| formula | space group | case | functional | remark | nearest-neighbour Ba–C distance, charge state +4 [angstrom] | Ba displacement from the ideal lattice site, charge state +4 [angstrom] | nearest-neighbour Ba–N distance, charge state +3 [angstrom] | Ba displacement from the ideal lattice site, charge state +3 [angstrom] | nearest-neighbour Ba–N distance, charge state +2 [angstrom] | Ba displacement from the ideal lattice site, charge state +2 [angstrom] |
|---|---|---|---|---|---|---|---|---|---|---|
| Si2CN4 | Aea2 | Ba on C's site | HSE06 | this charge state isn't settled | 2.83 | 2.13 | 2.75 | 2.16 | 2.71 | 2.38 |